First-principles data

With r2SCAN, we obtain for Cd3Hg3Se2S4 (Cm, No. 8) an effective mass of electrons of 0.06 mₑ.